Calculated properties

Sn5Ge3O8 (P4mm), ordering with P4mm symmetry, 33% of pairs unlike by MACE-MPA-0 (machine-learned potential) (remark: doubtful: it includes the strain energy of another functional's geometry) → formation energy from the elements -1.26 eV/atom